Simulation summary

SiCl4 adsorbed on amorphous HfO2 surface with an OH density of 6.7 nm⁻² (1.19 nm² cell) was studied in ωB97M-V//r2SCAN+rVV10 (remark: not checked against measurements; one patch of a glass that a learned potential made), where its non-dissociative adsorption energy (negative if bound) equals -1.53 eV.
Bis(1-dimethylamino-2-propoxo)copper adsorbed on a full inhibitor layer of aniline (bound by aniline → C6H6N* + ½ H2; 4.5 per nm²), less one molecule per cell, on bare TiN(100) surface (1.78 nm² cell) was studied in rev-vdW-DF2//r2SCAN+rVV10 (remark: not checked against measurements; its electronic state is in doubt), where its non-dissociative adsorption energy (negative if bound) equals -0.76 eV.
Triisobutylaluminium adsorbed on a full inhibitor layer of (dimethylamino)trimethylsilane (bound by SiMe3(NMe2) + H* → SiC3H9* + C2H7N; 2.8 per nm²) on amorphous SiO2 with 4.1 OH per nm² (1.45 nm² cell) was studied in r2SCAN+rVV10 (remark: not checked against measurements; one patch of a glass that a learned potential made; the slab has a lower form), where its non-dissociative adsorption energy (negative if bound) equals -0.70 eV.
Within optB88-vdW//r2SCAN+rVV10, dicarbonyl(methylcyclopentadienyl)(nitrosyl)molybdenum adsorbed on a full inhibitor layer of butanethiol (bound by BuSH → C4H9S* + ½ H2; 6.1 per nm²), less one molecule per cell, on clean (110) surface of tungsten (1.48 nm² cell) (remark: not checked against measurements; it binds more strongly between the inhibitors; the reference layer relaxed to a lower form) is found to have a non-dissociative adsorption energy (negative if bound) of -0.84 eV.
H2 adsorbed on a full inhibitor layer of isopropanol (bound by iPrOH → C3H7O* + ½ H2; 3.4 per nm²) on clean (111) surface of copper (1.48 nm² cell) was studied in optB88-vdW//r2SCAN+rVV10 (remark: r2SCAN+rVV10 missed its lab check on layers' densities and losses), where its non-dissociative adsorption energy (negative if bound) equals -0.09 eV.
Within RPBE//r2SCAN+rVV10, dimethylbis(methylcyclopentadienyl)hafnium adsorbed on clean (0001) surface of ruthenium (1.57 nm² cell) (remark: not checked against measurements; the adsorbed molecule has a nearly broken bond) is found to have a non-dissociative adsorption energy (negative if bound) of 1.00 eV.